ZrHf2S4Se2 (space group P3m1) ((0001) plane strained biaxially by +1%) was studied in r2SCAN+rVV10, where its theoretical electronic band gap equals 0.85 eV.

Within GW (G0W0 from LDA), W2S3Se (space group P3m1) ([11-20] axis strained uniaxially by +3%) (remark: doubtful) is found to have a theoretical electronic band gap of 1.21 eV.

Within PBE, BaCaTi2O6 (space group Pmm2) is found to have a theoretical electronic band gap of 2.18 eV.

In4PAs3 (space group P-43m) was studied in r2SCAN, where its theoretical electronic band gap equals 0.30 eV.

Within GFN1-xTB (tight binding), Ag2BrI (space group C2/m) (+2.4% [010]/[100] shear strain) is found to have a theoretical electronic band gap of 1.64 eV.

Within HSE06, 6H-carborundum (space group P63mc) is found to have a theoretical electronic band gap of 2.97 eV. As measured, it has a band gap of 3.0 eV (6H, 300 K, indirect).

Within GW (G0W0 from PBE), 2H-copper(I) aluminate (space group P63/mmc) is found to have a theoretical electronic band gap of 3.02 eV.

Within HSE06, Y2InGaS6 (space group P-6m2) is found to have a theoretical electronic band gap of 1.30 eV.